First-principles data

According to r²SCAN, the (100) surface of F₂KO₂P in Pnma, no. 62 (terminated by a half layer of F over K, from the bulk band edges) has an electron affinity of 1.16 eV.

At the r²SCAN level, the (110) surface of rock-salt ZrN in Fm-3m (ending in half a plane of ZrN over ZrN) shows a tensile surface stress averaged over directions of 2.2 N/m.

According to r2SCAN+U, the (010) surface of perovskite CrMn₂O₆Sb (terminated by 2 O over MnO, from the bulk band edges) has an ionization potential of 5.59 eV.

According to r2SCAN+rVV10 with HSE06 band edges, the V(S) defect in Au₂K₂S₄Sn in P-1, no. 2 (atomic position 2i: 0.21, 0.5, 0.26) (remark: further charges may be stable) has a transition level above valence band (+2/0) of 0.70 eV and a transition level below conduction band (+2/0) of 1.97 eV.

According to HSE, Sr on La's site next to a vacancy of La in hexagonal La2O3 in P-3m1 (remark: shallow levels aren't counted) has a lowest stable charge of -4 e.

According to r²SCAN, the (11-2) surface of SrV4O8 in C2/m (ending in 2 O over 2 V) has an outer atoms move out from slab middle (O) of -0.12 Å.

According to r²SCAN, the (01-12) surface of Cl₁₈K₂Nb₆Sr in R-3, no. 148 (terminated by Cl over K, 2 Cl and Nb) has a tensile surface stress averaged over directions of 0.1 N/m.

According to r²SCAN, the (C(S) + O(S)) complex in 2H-MoS₂ in P6₃/mmc, no. 194 (remark: C_S–O_S(-1) has its parts in two layers; at or just beyond a band edge in HSE06) has a transition level above valence band (-1/-2) of 1.09 eV.